DFT results

Calculations on 4H-SiC:As (P63mc, 0.781% of C sites, [As] = 3.8×10²⁰ cm⁻³) (neutral dopants periodically arranged on hexagonal sites (4 Si neighbors, symmetry 3m), undoped lattice constants from r2SCAN, SOC omitted) with r2SCAN meta-GGA (remark: not checked against measurements; another form is close in energy, and other methods may prefer it) yield an E_F relative to the CB edge of 0.165 eV.
Calculations on Ia-3 In2O3 with 9.5×10²⁰ H atoms/cm³ occupying 2.08% of the O positions (periodically doped with neutral impurities, r2SCAN cell parameters from before doping, excluding SOC) with TASK on r2SCAN geometries (remark: not checked against measurements) yield a Fermi energy measured from the bottom of the conduction band in the dopant-free host with as many added electrons and a uniform neutralizing background of 1.119 eV.
With r2SCAN meta-GGA, we obtain for P-substituted SiGe (F-43m, 0.926% P occupancy on the Ge site, 2.2×10²⁰ cm⁻³) (long-range-ordered alloy, regularly spaced neutral dopants, constrained to the pristine r2SCAN cell, no SO coupling) (remark: not checked against measurements) a Fermi energy measured from the bottom of the conduction band in the dopant-free host with as many added electrons and a uniform neutralizing background of 0.105 eV.
Calculations on Sb-substituted SiGe (F-43m, 3.7% Sb occupancy on the Ge site, 8.7×10²⁰ cm⁻³) (long-range-ordered alloy, regularly spaced neutral dopants, constrained to the pristine r2SCAN cell, no SO coupling) with r2SCAN meta-GGA (remark: not checked against measurements) yield an E_F relative to the CB edge of 0.260 eV.
Calculations on diamond-structure Ge (Fd-3m) in which As replaces 1.85% of the atoms (N_As = 8.1×10²⁰ cm⁻³) (non-SOC calculation, ordered array of neutral impurities, host at its undoped r2SCAN lattice constants, conduction band edge defined at L) with LAK on r2SCAN geometries (remark: not checked against measurements) yield a Fermi level position above the conduction band edge of the undoped host in the rigid-band approximation (RBA) at the same electron count of 0.399 eV and a D(E_F) for rigid bands of the pure host at matched electron density of 5.4e+21 per eV per cm³.
With TASK on r2SCAN geometries, we obtain for SnO2 (space group P42/mnm) with 3.12% of the Sn atoms replaced by Sb (8.6×10²⁰ cm⁻³) (periodically doped with neutral impurities, r2SCAN cell parameters from before doping, excluding SOC) (remark: not checked against measurements) a Fermi energy measured from the bottom of the conduction band in the dopant-free host with as many added electrons and a uniform neutralizing background of 1.040 eV.
With r2SCAN meta-GGA, we obtain for the 3C polytype of SiC (F-43m) with tellurium substituting for 6.25% of the carbon at a dopant density of 3.0×10²¹ cm⁻³ (periodically doped with neutral impurities, r2SCAN cell parameters from before doping, excluding SOC) (remark: not checked against measurements; the Fermi level is uncertain) an E_F relative to the CB edge of 1.006 eV.
With LAK on r2SCAN geometries, we obtain for GaN (space group P63mc) with 1.39% O occupancy of the N sites (6.1×10²⁰ O atoms per cm³) (periodically doped with neutral impurities, r2SCAN cell parameters from before doping, excluding SOC) (remark: not checked against measurements) a Fermi energy measured from the bottom of the conduction band in the dopant-free host with as many added electrons and a uniform neutralizing background of 0.931 eV.
Calculations on Ge (Fd-3m) with As on 1.56% of the Ge sites (6.8×10²⁰ cm⁻³) (periodic array of neutral dopants, at the undoped r2SCAN lattice, no spin-orbit coupling, conduction band edge taken at L) with HSE06 on r2SCAN geometries (remark: not checked against measurements) yield a Fermi level position above the conduction band edge of the undoped host in the rigid-band approximation (RBA) at the same electron count of 0.401 eV and a D(E_F) for rigid bands of the pure host at matched electron density of 4.5e+21 per eV per cm³.
With HSE06 on r2SCAN geometries, we obtain for Bi-substituted SiGe (F-43m, 3.7% Bi occupancy on the Ge site, 8.7×10²⁰ cm⁻³) (long-range-ordered alloy, regularly spaced neutral dopants, constrained to the pristine r2SCAN cell, no SO coupling) (remark: not checked against measurements) an E_F relative to the CB edge of 0.267 eV.
Calculations on the F-43m phase of SiGe with Sb-for-Si substitution at 6.25% of the Si positions (doping level 1.5×10²¹ cm⁻³) (long-range-ordered alloy, regularly spaced neutral dopants, constrained to the pristine r2SCAN cell, no SO coupling) with r2SCAN meta-GGA (remark: not checked against measurements; the sampled k-points may miss some valleys) yield an E_F relative to the CB edge of 0.353 eV.
Calculations on SnO2 (space group P42/mnm) with 3.12% of the Sn atoms replaced by Nb (8.6×10²⁰ cm⁻³) (periodically doped with neutral impurities, r2SCAN cell parameters from before doping, excluding SOC) with TASK on r2SCAN geometries (remark: not checked against measurements; dopant states pin the Fermi level, so the carrier count is an estimate) yield an E_F relative to the CB edge of 0.466 eV.